Ga₂BPAs₂ (No. 44), under biaxial strain of +3% in the (001) plane, other dimensions fixed by DFT-LDA => electron effective mass 0.29 electron masses
AlIn₄P₃As₂ (No. 44) by MS0 => electron effective mass 0.08 electron masses
SrNiO3 (P63mc), -0.75% biaxial strain in the (11-20) plane by r2SCAN meta-GGA (remark: doubtful) => electron effective mass 1.48 electron masses
InHgTeI (No. 156), biaxially strained by -0.8% in the (0001) plane by HSE06+D3 => electron effective mass 0.15 electron masses
C₂Cl₃N (No. 36), at a pressure of 3 GPa by r2SCAN+D3(BJ) (remark: doubtful) => electron effective mass 1.73 electron masses
Ti₂Al₂O₇ (No. 15) by TPSS => electron effective mass 2.61 electron masses
AlNaSiO₄ (No. 82) by DFT (PBEsol) => electron effective mass 0.48 electron masses
SnPb₂I₆ (No. 166) by r2SCAN+rVV10 => electron effective mass 0.38 electron masses
Rb₂SiH₆ (No. 225), biaxially strained by -1% in the (111) plane by vdW-DF2 => electron effective mass 0.44 electron masses
Cr2Br7Cl (Cm) by r2SCAN meta-GGA (remark: doubtful) => electron effective mass 1.87 electron masses
beta-tin monosulfide (No. 63), biaxially strained by +1% in the (010) plane by DFT (PBEsol) (remark: doubtful: the gap is so narrow that the bands may be inverted) => electron effective mass 0.18 electron masses; vs experimental value: unstrained SnS (Pnma): electron mass 0.45 m_e (density-of-states, approximate)
tetragonal BiOBr (P4/nmm), -1.5% biaxial strain in the (001) plane by rev-vdW-DF2 => electron effective mass 0.39 electron masses